Mn3PdO8 (space group R-3m) by r²SCAN+U+rVV10 -> K/G 1.55, P-wave velocity V_P 5.36 km/s, S-wave velocity V_S 3.15 km/s, v_m 3.49 km/s, Debye characteristic temperature 472 K, κ_L,min 1.3 W m⁻¹ K⁻¹